formula; space group; case; theory; strain at the best simple match to GaN(0001) [%]; strain at the best match to GaN(0001) that keeps its symmetry [%]; strain at the best simple match to GaN(0001) that keeps its symmetry [%]; smallest cell that fits GaN(0001) within 2% [Å²]
Ta12Ni11B10; P-6m2; substrate: GaN(0001); revTPSS; 0.4; 0.4; 0.4; 36